{"compound": "Ag2GaAlS4", "space_group": "I-4", "system": "Co substituting for Ga, 1 in 5", "method": "DFT-r2SCAN", "total magnetic moment per cell [μB]": 4, "largest local spin magnetic moment μ_spin [μB]": 2.493}
{"compound": "monoclinic YLuSi2O7", "space_group": "No. 5", "system": "N-for-O substitution (site 3 of 4), x_N = 7.14%", "method": "DFT-PBE", "total magnetic moment per cell [μB]": 1, "largest local spin magnetic moment μ_spin [μB]": 0.486}